| crystal | space group | case | functional | remark | result |
|---|---|---|---|---|---|
| AuCu2GaS4 | I-42m | neutral S-on-Au antisite, 32-atom cell | r2SCAN meta-GGA | - | mean outward relaxation of the nearest neighbours around the defect 0.070 Å; max. displacement of host atoms 0.260 Å |
| orthorhombic CsRbAuP | #40 | neutral Cs-on-Rb antisite (CsRb), 32 atoms per supercell | r2SCAN meta-GGA | - | mean outward relaxation of the nearest neighbours around the defect 0.019 Å; max. displacement of host atoms 0.146 Å |
| orthorhombic Rh2Cd5 | #55 | neutral vacant Rh site (VRh), 28 atoms per supercell | r2SCAN meta-GGA | - | mean outward relaxation of the nearest neighbours around the defect -0.024 Å; max. displacement of host atoms 0.148 Å |
| rhombohedral Ti2TaNbC4 | #166 | neutral vacant Ta site (VTa), 32 atoms per supercell | r2SCAN meta-GGA | - | mean outward relaxation of the nearest neighbours around the defect 0.064 Å; max. displacement of host atoms 0.075 Å |
| hexagonal neptunium diboride (NpB2) | #191 | neutral vacant Np site (VNp), 24 atoms per supercell | DFT (PBEsol) | - | mean outward relaxation of the nearest neighbours around the defect -0.032 Å; max. displacement of host atoms 0.037 Å |
| In2Ga3Al2Sb7 | Imm2 | neutral Ga vacancy (site 1 of 3), 28-atom cell | r2SCAN meta-GGA | - | mean outward relaxation of the nearest neighbours around the defect -0.296 Å; max. displacement of host atoms 0.335 Å |
| tetragonal CaAuZn2Ge | #107 | neutral vacant Zn site (VZn), 25 atoms per supercell | r2SCAN meta-GGA | - | mean outward relaxation of the nearest neighbours around the defect -0.008 Å; max. displacement of host atoms 0.135 Å |
| Ga5PAs2Sb2 | P1 | neutral As vacancy (site 1 of 2), 30-atom cell | r2SCAN meta-GGA | - | mean outward relaxation of the nearest neighbours around the defect -0.318 Å; max. displacement of host atoms 1.411 Å |
| Ge3Si | Pm | neutral Ge vacancy (site 3 of 12), 64-atom cell | r2SCAN meta-GGA | - | mean outward relaxation of the nearest neighbours around the defect -0.281 Å; max. displacement of host atoms 0.419 Å |
| TiNb2Sb | P42/mmc | neutral Nb vacancy, 32-atom cell | r2SCAN meta-GGA | - | mean outward relaxation of the nearest neighbours around the defect 0.016 Å; max. displacement of host atoms 0.094 Å |
| GaAl2N3 | C2/m | neutral N vacancy (site 1 of 4), 48-atom cell | HSE06 hybrid DFT | - | mean outward relaxation of the nearest neighbours around the defect 0.003 Å; max. displacement of host atoms 0.164 Å |
| Hf3ZrTi2N6 | P1 | neutral N vacancy (next to 2 Hf, 2 Ti and 2 Zr), 36-atom cell | r2SCAN meta-GGA | - | mean outward relaxation of the nearest neighbours around the defect 0.037 Å; max. displacement of host atoms 0.073 Å |
| orthorhombic NiPS | #29 | neutral vacant S site (VS), 24 atoms per supercell | r2SCAN meta-GGA | - | mean outward relaxation of the nearest neighbours around the defect -0.004 Å; max. displacement of host atoms 0.252 Å |
| tetragonal Rh2Pt9Au | #123 | neutral Au-on-Pt antisite (AuPt) (site 3 of 4), 24 atoms per supercell | r2SCAN meta-GGA | - | mean outward relaxation of the nearest neighbours around the defect 0.016 Å; max. displacement of host atoms 0.047 Å |
| RbBe4As3 | P4/mmm | neutral As vacancy (8-fold site), 64-atom cell | r2SCAN meta-GGA | - | mean outward relaxation of the nearest neighbours around the defect -0.171 Å; max. displacement of host atoms 0.209 Å |
| orthorhombic Mg2Cu5Ga4 | #69 | neutral vacant Cu site (VCu) (site 3 of 3), 33 atoms per supercell | DFT (PBEsol) | - | mean outward relaxation of the nearest neighbours around the defect -0.085 Å; max. displacement of host atoms 0.337 Å |
| monoclinic Mg3Zn8Ga | #8 | neutral vacant Zn site (VZn) (site 5 of 6), 36 atoms per supercell | DFT (PBEsol) | - | mean outward relaxation of the nearest neighbours around the defect -0.140 Å; max. displacement of host atoms 0.226 Å |
| trigonal Cu2In3 | #164 | neutral vacant Cu site (VCu), 30 atoms per supercell | r2SCAN meta-GGA | - | mean outward relaxation of the nearest neighbours around the defect -0.050 Å; max. displacement of host atoms 0.148 Å |
| HfAgZn14 | Amm2 | neutral Zn vacancy (next to 14 Zn), 32-atom cell | r2SCAN meta-GGA | - | mean outward relaxation of the nearest neighbours around the defect -0.042 Å; max. displacement of host atoms 0.095 Å |
| rhombohedral CoHfF6 | #148 | neutral vacant Co site (VCo), 32 atoms per supercell | DFT (PBEsol) | - | mean outward relaxation of the nearest neighbours around the defect 0.186 Å; max. displacement of host atoms 0.657 Å |
| monoclinic Sn7Si9 | #8 | neutral vacant Sn site (VSn) (site 5 of 7), 48 atoms per supercell | r2SCAN meta-GGA | doubtful: a label or description may not fit the structure that was computed | mean outward relaxation of the nearest neighbours around the defect -0.608 Å |
| cubic Ba4SrSn3O12 | #229 | neutral vacant Ba site (VBa), 40 atoms per supercell | DFT (PBEsol) | - | mean outward relaxation of the nearest neighbours around the defect 0.194 Å; max. displacement of host atoms 0.242 Å |
| tetragonal SrTaNO2 | #99 | neutral vacant Sr site (VSr), 30 atoms per supercell | DFT (PBEsol) | - | mean outward relaxation of the nearest neighbours around the defect 0.074 Å; max. displacement of host atoms 0.209 Å |
| tetragonal LaRhSiN | #129 | neutral La-on-Rh antisite (LaRh), 32 atoms per supercell | r2SCAN meta-GGA | - | mean outward relaxation of the nearest neighbours around the defect 0.343 Å; max. displacement of host atoms 0.563 Å |
| tetragonal HZO (HfZrO4) | #88 | neutral Zr-on-Hf antisite (ZrHf), 24 atoms per supercell | DFT (PBEsol) | - | mean outward relaxation of the nearest neighbours around the defect 0.016 Å; max. displacement of host atoms 0.017 Å |
| monoclinic SnGe7Se7Te | #6 | neutral Ge-on-Se antisite (GeSe) (site 2 of 7), 32 atoms per supercell | rVV10 | - | mean outward relaxation of the nearest neighbours around the defect 0.048 Å; max. displacement of host atoms 0.233 Å |
| tetragonal ScPd14Ag | #123 | neutral vacant Pd site (VPd) (site 4 of 5), 32 atoms per supercell | r2SCAN meta-GGA | - | mean outward relaxation of the nearest neighbours around the defect -0.050 Å; max. displacement of host atoms 0.137 Å |
| trigonal CoAl2F9 | #164 | neutral vacant F site (VF) (next to 1 Al and 1 Co), 36 atoms per supercell | r2SCAN meta-GGA | - | mean outward relaxation of the nearest neighbours around the defect 0.167 Å; max. displacement of host atoms 0.401 Å |
| rhombohedral LiTi3O6 | #146 | neutral vacant Ti site (VTi) (site 2 of 3), 40 atoms per supercell | r2SCAN meta-GGA | - | mean outward relaxation of the nearest neighbours around the defect 0.177 Å; max. displacement of host atoms 0.226 Å |
| Nb5MoSn2 | P-4m2 | neutral Sn vacancy, 32-atom cell | r2SCAN meta-GGA | - | mean outward relaxation of the nearest neighbours around the defect -0.037 Å; max. displacement of host atoms 0.114 Å |
| rhombohedral Y2Fe17 | - | neutral vacant Fe site (VFe) (13-fold site), 38 atoms per supercell | r2SCAN meta-GGA | - | mean outward relaxation of the nearest neighbours around the defect 0.015 Å; max. displacement of host atoms 0.318 Å |
| monoclinic Sr2ZnNSb | #11 | neutral Sr-on-Zn antisite (SrZn), 30 atoms per supercell | r2SCAN meta-GGA | - | mean outward relaxation of the nearest neighbours around the defect 0.095 Å; max. displacement of host atoms 0.313 Å |